Computed values

Compound	Symmetry	Functional	Calculated direct gap E$_g$,dir [eV]
CsBiZr$_2$O$_6$	P4/mmm	HSE06@PBE	4.011